oxidation of the Si-Si bond in the silicon cluster model Si(OH)3-SiH3 by H2O2 in aqueous solution, 1 further explicit water, etchant at 1 mol/L, an alternative to the lowest path found, one-step oxidation | ωB97M-V/SMD//B3LYP-D4 (remark: this method missed its lab check; probably too high, as this functional overestimates saddles with a long O-O bond) | free energy of activation ΔG_act (25 °C, max. rise from reactants or any prior minimum) 138.2 kJ mol⁻¹
Ge–S bond cleavage in GeH2(OH)-SGeH3 (a cluster model of GeS2) by HBr in aqueous solution, reactants plus 3 explicit H2O, preformed etchant complex conc. 1 M, direct non-adduct route | r2SCAN-D4/SMD//B3LYP-D4 (remark: this method missed its lab check) | free energy of activation ΔG_act (25 °C, max. rise from reactants or any prior minimum) 66.5 kJ mol⁻¹ | log10 of the Eyring rate constant per bond (s⁻¹) at 25 °C and 1 M preassociated etchant 1.1
the aqueous cleavage of the Si-F bond of Si(OH)2F-F by water (helped by HF), 3 further explicit waters, etchant at 1 mol/L, an alternative to the lowest path found, associative path | DLPNO-CCSD(T)/CBS//B3LYP-D4 plus ωB97M-V/SMD solvation (remark: this method missed its lab check) | free energy of activation ΔG_act (25 °C, max. rise from reactants or any prior minimum) 72.1 kJ mol⁻¹
the aqueous cleavage of the Si-Ge bond of Si(GeH3)F2-GeH3 (a cluster model of SiGe) by HF, 3 further explicit waters, etchant at 1 mol/L, associative path | LC-ωPBE-D3(BJ)/SMD//B3LYP-D4 (remark: this method missed its lab check; ωB97M-V's barriers for Ge and SiGe are far above those from measured etch rates) | free energy of activation ΔG_act (25 °C, max. rise from reactants or any prior minimum) 80.9 kJ mol⁻¹ | common logarithm of the transition-state theory (TST) rate per bond per second in 1 molar etchant at 25 °C -1.4
the aqueous cleavage of the Si-O bond of Si(OH)3-OSn(OH)3 (a cluster model of a silicate of Sn) by H3PO4, 3 further explicit waters, etchant at 1 mol/L, an alternative to the lowest path found, associative path | LC-ωPBE-D3(BJ)/SMD//B3LYP-D4 (remark: this method missed its lab check; the metal has fewer neighbors than in many solids, so may react far more easily than its film; the metal may hold too few waters; forms with a further bridge, which can be much lower, were left out) | free energy of activation ΔG_act (25 °C, max. rise from reactants or any prior minimum) 50.7 kJ mol⁻¹
hydrolytic Si–O cleavage facilitated by aqueous H2PO4⁻ in a Si(OH)3-OSi(OH)3 cluster representing SiO2, 3 extra explicit H2O, [etchant] = 1 M, associative pathway | ωB97M-V/C-PCM//B3LYP-D4 (remark: this method missed its lab check) | free energy of activation ΔG_act (25 °C, max. rise from reactants or any prior minimum) 69.9 kJ mol⁻¹ | common logarithm of the transition-state theory (TST) rate per bond per second in 1 molar etchant at 25 °C 0.5
the aqueous cleavage of the Si-O bond of Si(OH)3-OSiH3 (a cluster model of SiO2) by water, 6 further explicit waters, in pure water, an alternative to the lowest path found, associative path | r2SCAN-D4/SMD//B3LYP-D4 (remark: this method missed its lab check) | free energy of activation ΔG_act (25 °C, max. rise from reactants or any prior minimum) 63.8 kJ mol⁻¹
Si–Si bond scission by OH⁻ in water for the silicon model cluster SiH2F–SiH3, 3 extra explicit H2O, [etchant] = 1 M, associative pathway | PBE0-D3(BJ)/SMD//B3LYP-D4 (remark: this method missed its lab check; rough, as its top isn't a saddle) | free energy of activation ΔG_act (25 °C, max. rise from reactants or any prior minimum) 39.5 kJ mol⁻¹ | common logarithm of the transition-state theory (TST) rate per bond per second in 1 molar etchant at 25 °C 5.9
rupture of the Si–O bond of Si(OH)2F-OSiH3 (a molecular model of SiO2) on water attack assisted by 1,2-diaminoethane in aqueous medium, with 3 extra explicit water molecules and 1 M etchant, via an associative route other than the lowest route identified | PBE0-D3(BJ)/SMD//B3LYP-D4 (remark: this method missed its lab check) | free energy of activation ΔG_act (25 °C, max. rise from reactants or any prior minimum) 52.6 kJ mol⁻¹
the aqueous oxidation of the Ge-Si bond of Ge(SiH3)(OH)2-SiH3 (a cluster model of SiGe) by H2O2, 3 further explicit waters, etchant at 1 mol/L, a second alternative to the lowest path found, multistep oxidation | LC-ωPBE-D3(BJ)/SMD//B3LYP-D4 (remark: this method missed its lab check; ωB97M-V's barriers for Ge and SiGe are far above those from measured etch rates) | free energy of activation ΔG_act (25 °C, max. rise from reactants or any prior minimum) 126.1 kJ mol⁻¹
Sc–O bond cleavage in ScF2(H2O)-OSc(OH)2(H2O) (a cluster model of Sc2O3) by HF together with H3O⁺ in aqueous solution, 3 additional H2O treated explicitly, pre-associated etchant at 1 mol dm⁻³, initial addition of the new group to the metal as an alternative to the lowest route found | ωB97M-V/C-PCM//B3LYP-D4 (remark: this method missed its lab check; the metal has fewer neighbors than in many solids, so may react far more easily than its film; the metal may hold too few waters; ωB97M-V's barriers on metals are below measured ones; forms with a further bridge, which can be much lower, were left out) | free energy of activation ΔG_act (25 °C, max. rise from reactants or any prior minimum) 60.9 kJ mol⁻¹
the aqueous oxidation of the Si-Sn bond of SiF3-SnH3 (a cluster model of SiGeSn) by HO2⁻, 3 further explicit waters, etchant at 1 mol/L, a second alternative to the lowest path found, multistep oxidation | LC-ωPBE-D3(BJ)/SMD//B3LYP-D4 (remark: this method missed its lab check; rough, as a constrained structure stands in for a saddle) | free energy of activation ΔG_act (25 °C, max. rise from reactants or any prior minimum) 62.6 kJ mol⁻¹
aqueous cleavage of the In-N bond of In(OH)2(H2O)-NHIn(OH)2(H2O) (a cluster model of InN) by H2O2 (keeping its O-O bond), microsolvated by 3 extra waters, 1 mol/L etchant, metal binds the entering ligand first | PBE0-D3(BJ)/SMD//B3LYP-D4 (remark: this method missed its lab check; the metal has fewer neighbors than in many solids, so may react far more easily than its film; the metal may hold too few waters; ωB97M-V's barriers on metals are below measured ones; forms with a further bridge, which can be much lower, were left out) | free energy of activation ΔG_act (25 °C, max. rise from reactants or any prior minimum) 64.7 kJ mol⁻¹ | common logarithm of the transition-state theory (TST) rate per bond per second in 1 molar etchant at 25 °C 1.5
Ge–O bond cleavage in Ge(OH)F2-OGe(OH)3 (a cluster model of GeO2) by HF in aqueous solution, with 3 extra explicit water molecules and 1 M etchant, via an associative route other than the lowest route identified | LC-ωPBE-D3(BJ)/SMD//B3LYP-D4 (remark: this method missed its lab check) | free energy of activation ΔG_act (25 °C, max. rise from reactants or any prior minimum) 43.5 kJ mol⁻¹
Ge-Si bond oxidation by H2O2 + H3O⁺ (aqueous, GeH2(SiH3)-SiH3 cluster as a model for SiGe), 3 additional explicit water molecules, 1 M preassociated etchant, single-step oxidation | ωB97M-V/C-PCM//B3LYP-D4 (remark: this method missed its lab check; probably too high, as this functional overestimates saddles with a long O-O bond; ωB97M-V's barriers for Ge and SiGe are far above those from measured etch rates) | free energy of activation ΔG_act (25 °C, max. rise from reactants or any prior minimum) 139.0 kJ mol⁻¹ | log10 of the Eyring rate constant per bond (s⁻¹) at 25 °C and 1 M preassociated etchant -11.6
aqueous reaction of HF with Si(NH2)3–NH2 (a molecular model of silicon nitride) to cleave the Si–N linkage, 3 extra explicit H2O, [etchant] = 1 M, associative pathway | PBE0-D3(BJ)/SMD//B3LYP-D4 (remark: this method missed its lab check; ωB97M-V's Si-N barriers are far below those from measured etch rates) | free energy of activation ΔG_act (25 °C, max. rise from reactants or any prior minimum) 21.1 kJ mol⁻¹ | common logarithm of the transition-state theory (TST) rate per bond per second in 1 molar etchant at 25 °C 9.1
Si–C cleavage reaction of Si(OH)2F-CH2SiH3 (a cluster modeling SiC or SiCO) with HF in water, etchant conc. 1 M, 3 added explicit waters, 2nd alternate to the lowest path located, associative type | r2SCAN-D4/SMD//B3LYP-D4 (remark: this method missed its lab check) | free energy of activation ΔG_act (25 °C, max. rise from reactants or any prior minimum) 138.4 kJ mol⁻¹
aqueous-phase germanium–silicon bond oxidation of Ge(OSiH3)3-SiH3 (a model cluster for SiGe covered by its native oxide) with H2O2 as the oxidant, 3 more waters included explicitly, 1 mol dm⁻³ etchant, oxidation proceeds stepwise | PBE0-D3(BJ)/SMD//B3LYP-D4 (remark: this method missed its lab check; ωB97M-V's barriers for Ge and SiGe are far above those from measured etch rates) | free energy of activation ΔG_act (25 °C, max. rise from reactants or any prior minimum) 74.4 kJ mol⁻¹ | common logarithm of the transition-state theory (TST) rate per bond per second in 1 molar etchant at 25 °C -0.2
the aqueous cleavage of the Si-O bond of Si(OH)3-OTi(OH)3 (a cluster model of a silicate of Ti) by OH⁻, 3 further explicit waters, etchant at 1 mol/L, associative path | ωB97M-V/C-PCM//B3LYP-D4 (remark: this method missed its lab check; the metal has fewer neighbors than in many solids, so may react far more easily than its film; the metal may hold too few waters; forms with a further bridge, which can be much lower, were left out) | free energy of activation ΔG_act (25 °C, max. rise from reactants or any prior minimum) 87.2 kJ mol⁻¹ | common logarithm of the transition-state theory (TST) rate per bond per second in 1 molar etchant at 25 °C -2.5
aqueous reaction of HF with Si(NHSiH3)2(NH2)–NH2 (a molecular model of silicon nitride) to cleave the Si–N linkage, 3 extra explicit H2O, [etchant] = 1 M, associative pathway | ωB97M-V/C-PCM//B3LYP-D4 (remark: this method missed its lab check; ωB97M-V's Si-N barriers are far below those from measured etch rates) | free energy of activation ΔG_act (25 °C, max. rise from reactants or any prior minimum) 26.2 kJ mol⁻¹ | common logarithm of the transition-state theory (TST) rate per bond per second in 1 molar etchant at 25 °C 8.2
HF attack on cluster-modeled low-k organosilicate (Si(CH3)(OH)2-OH) in water with Si-O bond rupture, with 3 extra explicit water molecules and 1 M etchant, via an associative route other than the lowest route identified | ωB97M-V/C-PCM//B3LYP-D4 (remark: this method missed its lab check) | free energy of activation ΔG_act (25 °C, max. rise from reactants or any prior minimum) 85.5 kJ mol⁻¹
the aqueous cleavage of the Si-C bond of Si(OH)F2-CH3 (a cluster model of a low-k organosilicate) by acid hydrolysis with H3O⁺, 3 further explicit waters, etchant at 1 mol/L, associative path | DLPNO-CCSD(T)/CBS//B3LYP-D4 plus ωB97M-V/SMD solvation (remark: this method missed its lab check; probably too high, as the hydronium must stay beside the bond) | free energy of activation ΔG_act (25 °C, max. rise from reactants or any prior minimum) 202.1 kJ mol⁻¹ | common logarithm of the transition-state theory (TST) rate per bond per second in 1 molar etchant at 25 °C -22.6
Si–O bond cleavage in Si(OH)2F-OSi(OH)3 (a cluster model of SiO2) by H3PO4 in aqueous solution, 3 extra explicit H2O, [etchant] = 1 M, associative pathway | ωB97M-V/C-PCM//B3LYP-D4 (remark: this method missed its lab check) | free energy of activation ΔG_act (25 °C, max. rise from reactants or any prior minimum) 51.2 kJ mol⁻¹ | common logarithm of the transition-state theory (TST) rate per bond per second in 1 molar etchant at 25 °C 3.8
aqueous cleavage of the Si-O bond of Si(C(CH3)3)(OH)2-OSiH3 (a cluster model of a low-k film or a silane's monolayer) by OH⁻, 3 extra explicit H2O, [etchant] = 1 M, associative pathway | LC-ωPBE-D3(BJ)/SMD//B3LYP-D4 (remark: this method missed its lab check) | free energy of activation ΔG_act (25 °C, max. rise from reactants or any prior minimum) 79.6 kJ mol⁻¹ | common logarithm of the transition-state theory (TST) rate per bond per second in 1 molar etchant at 25 °C -1.1